According to GLLB-SC, Hf2TiO6 (I4/mmm) (at 12 GPa) has a calculated bandgap energy of 3.4 eV.